silicon (100)-(2×1) with a single fluorine on each dimer atom, etch step (*Ge)SiF3 → *GeF + SiF2(g) (SiF2 leaving; once the site has reacted with 2 F2; Ge in place of three of the site's Si neighbours), 1.18 nm² cell
functional: HSE06-D3(BJ)//r²SCAN+rVV10 with a ωB97M-V cluster correction
remark: r2SCAN+rVV10 missed its lab check on barriers; a higher saddle may lie on the way; the saddle may be that of another motion
activation barrier: 2.62 eV
reverse barrier from an intermediate: 1.16 eV
effective activation energy Ea,eff (largest uphill climb from any state to a later one, desorption included): 3.18 eV

clean Si₀.₇₅Ge₀.₂₅(001)-(2×1) surface, pseudomorphically strained to Si (−1.0% strain), reaction SiH3CH3(g) → SiH2CH3* + H* (dissociative adsorption) at the two atoms of one dimer (bare Si and bare Si), 2.36 nm² cell
functional: HSE06-D3(BJ)//r²SCAN+rVV10
remark: r2SCAN+rVV10 missed its lab check on barriers; one random arrangement of the alloy
energy barrier measured from the adsorbed state: 0.46 eV
ETS relative to separated reactants: -0.33 eV
energy barrier of the reverse step: 2.03 eV
maximum uphill energy along the reaction pathway, from any state to any later one: 0.46 eV

amorphous Al2O3 with 7.2 OH per nm², reaction C8H17S* → C8H16 + SH* at a full inhibitor layer of 1-octanethiol (bound by OctSH + OH* → C8H17S* + H2O; 4.5 per nm²), 1.11 nm² cell
functional: rev-vdW-DF2//r²SCAN+rVV10
remark: r2SCAN+rVV10 missed its lab check on layers' densities and losses; one patch of a glass that a learned potential made; the slab has a lower form
activation energy: 2.17 eV
energy change of reaction, with the products still adsorbed: 0.90 eV
reaction energy with products at infinite separation: 1.39 eV
desorption energy E_des of the gas-phase product: 0.49 eV

N-bound WCl₄ fragment from the reaction of WCl₅ with surface N-H (byproduct HCl) on amorphous Si₃N₄ having 4.3 NH₂ and 4.3 NH per nm², reaction WCl4* + H2 → WHCl3* + HCl, 1.16 nm² cell
functional: optB88-vdW//r²SCAN+rVV10
remark: not checked against measurements; its edge-sharing tetrahedra may be unusually reactive; one patch of a glass that a learned potential made; the slab has a lower form
reaction barrier from the adsorbed state: 1.19 eV
ETS relative to the separated reactants: 1.13 eV
ΔEr for forming the adsorbed products from the non-interacting reactants: 0.76 eV
E(separated products) − E(separated reactants): 1.28 eV
desorption energy E_des of the gas-phase product: 0.52 eV